DFT results

formula & space group & method & plasma frequency of the Drude term [eV] \\
\hline
BaAg6Al4Ge2O12 & C2/m, No. 12 & r2SCAN, from the optical spectrum & 3.61 \\
Y2ON & I41/amd & r2SCAN, from the optical spectrum & 5.83 \\
ScZrN2 & P6_3/mmc, No. 194 & r2SCAN+rVV10, from the optical spectrum & 2.77 \\
CaYHf2N4 & P2/m, No. 10 & r2SCAN, from the optical spectrum & 4.91 \\